First-principles data

| compound | space group | observed | theory | result |
|---|---|---|---|---|
| Co₅Si₂B | I4/mcm | - | DFT-PBE | energy of formation -0.38 eV/atom |
| BePO2N | Cc | - | DFT-HSE06 | net moment 0.00 μB/atom |
| ScBe₃P₃ | P6₃/mmc | - | r2SCAN+rVV10 | density 2.64 g/cm³; energy above competing phases 44 meV/atom; cohesive energy 4.49 eV/atom; states at Fermi level 0.04 per eV per atom |
| ZrTi₂Ru | P4/nmm | - | DFT-r2SCAN | energy of formation -0.39 eV/atom |
| La₂Al₂I | P6₃/mmc | - | DFT-r2SCAN | density 5.11 g/cm³; energy above competing phases -45 meV/atom; cohesive energy 4.20 eV/atom; states at Fermi level 0.37 per eV per atom |
| CoMoCl₆ | C2 | - | r2SCAN+U | energy of formation -1.06 eV/atom |
| Mg₄Ni₃O₈ | I4/mmm | - | r2SCAN+U+rVV10 | net moment 0.00 μB/atom |
| BiAlO₃ | Cm | - | DFT-r2SCAN | computed band gap 2.60 eV |
| FePt2Cu | I4/mmm | - | DFT-r2SCAN | largest atomic moment 3.44 μB; magnetisation 0.86 T; size of the spin polarisation at Fermi level 30 %; lead of parallel spins over the best other order 109.3 meV per magnetic atom |
| YCu₂Be₃ | P6/mmm | - | DFT-r2SCAN | shear modulus 63.7 GPa; Young's modulus 161 GPa |
| ordered Ge₀.₅Si₀.₅ | R3̄m | Ge0.5Si0.5 (alloy, amorphous): optical gap 1.43 eV (film, hydrogenated a-Si,Ge:H, about 50 at.% Ge, magnetron sputtered, Tauc plot) | DFT-HSE06 | computed band gap 0.94 eV |
| CaAuF₇ | P1̄ | - | DFT-r2SCAN | energy of formation -2.11 eV/atom |